First-principles data

Calculations on Sn3SiO8 [P3m1, no. 156] with hybrid DFT (HSE06) yield an electron effective mass m* of 0.40 mₑ. With HISS, we obtain for the CsTl2NbTe4 (100) surface [I-42m, no. 121] (8.2 Å thick layer) an ionisation energy of 5.95 eV. With DFT (PBEsol), we obtain for AcOCl [P4/nmm, no. 129] a largest normal-mode wavenumber at the simulation cell's Brillouin-zone center of 490.2 cm⁻¹. Calculations on neutral interstitial O (O_i) in MgAu4CuAl2 [R-3m, no. 166] (32-atom cell, chemical potentials of the pure elements) with DFT (PBEsol) yield a formation energy E_f of -2.10 eV. Calculations on the (10-10) surface of Sc3Ru2PdIn3 [P-62m] (19.8 Å film) with r2SCAN+SOC yield an electron work function of 3.80 eV. Calculations on KGaH2 [Cmcm, no. 63] with DFT (r2SCAN) (remark: doubtful) yield a direction-averaged hole mass mh (harmonic mean) of 0.299 mₑ. With DFT (PBEsol), we obtain for KGaTe2 [C2/m, no. 12] an atomic volume of 30.1 Å^3/atom. With DFT (r2SCAN), we obtain for neutral Hf on the Sn site (Hf_Sn) (site 1 of 2) in a sheet of HfNbSn2S8 (36-atom cell, chemical potentials of the pure elements) a formation energy E_f of -3.74 eV. Calculations on a sheet of In4Se3S [P2/m, no. 10] (layer count 2) with r2SCAN+D3(BJ) yield a direction-averaged hole mass mh (harmonic mean) of 4.227 mₑ. With DFT (r2SCAN), we obtain for Co substituting for Fe (site 2 of 2) in HFeO2 [P1] (1 in 16) a M_tot per cell of 1 Bohr magnetons and a maximum spin magnetic moment on a single atom of 3.949 Bohr magnetons. Calculations on VNi2Zn [P4/mmm, no. 123] with hybrid DFT (HSE06) (remark: doubtful: it includes the strain energy of another functional's geometry) yield a formation enthalpy of -0.17 eV per atom. Calculations on PuPt [Cmcm, no. 63] with DFT (PBEsol) yield an atomic volume of 21.7 Å^3/atom. Calculations on RaCuB2O5 [C2, no. 5] with hybrid DFT (HSE06) (remark: doubtful) yield a computed maximum gap around the Fermi energy of 3.877 eV. With DFT (r2SCAN), we obtain for Y4Lu4C3N [C2/m, no. 12] an atomic volume of 21.2 Å^3/atom. With DFT (r2SCAN), we obtain for a Nb dopant on a vanadium site (Nb_V) in Zr2V3Cr [R-3m, no. 166] (on 1 of 12 sublattice sites) a substitution energy E_sub of 0.09 eV. With r2SCAN+D3(BJ)-ATM, we obtain for a N dopant on an O site (N_O) (site 2 of 2) in Cs4O5At [I4, no. 79] (on 1 of 15 sublattice sites) (remark: doubtful: the cell isn't fully relaxed) a mean density of states in a window of roughly ±0.4 eV centred on EF of 0.243 states/eV per atom. With DFT (LDA), we obtain for PuB2C [R-3m, no. 166] a mean density of states in a window of roughly ±0.4 eV centred on EF of 1.319 states/eV per atom, a spin polarisation near the Fermi level of 79.80 % and a maximum spin magnetic moment on a single atom of 4.563 Bohr magnetons. Calculations on the Ta8Ag (100) surface [I4/mmm, no. 139] (9.6 Å thick layer) with WC yield a mean density of states in a window of roughly ±0.2 eV centred on EF of 1.045 states/eV per atom. With hybrid DFT (HSE06), we obtain for a (10-11) film of AlP3 (roughly 10 angstroms thick) a computed Eg (direct) of 1.460 eV. Calculations on the Ir4Co (10-11) surface [R-3m, no. 166] (9.3 Å thick layer) with DFT (PBEsol) yield a surface energy per unit area of 3.20 J/m^2. With MACE-MPA-0 (machine-learned potential), we obtain for Pb6Se5 [C2/m, no. 12] (remark: without LO-TO splitting) an ω_max(Γ) of 134 cm⁻¹. With CHGNet 0.3.0 (machine-learned potential), we obtain for the MgPd2Ga (110) surface [Fm-3m, no. 225] (6.5 Å thick layer) a surface energy per unit area of 0.46 J/m^2. With DFT (r2SCAN), we obtain for a neutral C interstitial in Ti3GeN [Cmcm] (30-atom cell) a maximum displacement of a host atom from its unrelaxed position of 0.427 Å. With HISS, we obtain for the CoNiCu3 (11-20) surface [R3m, no. 160] (7.4 Å thick layer) (remark: doubtful: it includes the strain energy of another functional's geometry) a surface energy per unit area of 1.28 J/m^2.